DFT results

## glassy InGaZnO4, Zn atom (bonded to 4 O; 2.58 Å from the defect) at interstitial H (charge +1; as a hydroxyl; nearest metals Zn at 2.3 Å, Zn at 2.3 Å, Zn at 2.6 Å, Zn at 2.6 Å and In at 2.8 Å)
r²SCAN results
remark: not checked against measurements; a learned potential made the glass; without the cell's charged background, about 0.2 eV higher per unit of positive charge; with the core hole its sign may differ
Zn 1s binding energy shift in the initial-state approximation, relative to the Zn mean in the pristine film: 0.07 eV
Zn 1s binding energy shift in the initial-state approximation, relative to the same atom without the defect: 0.05 eV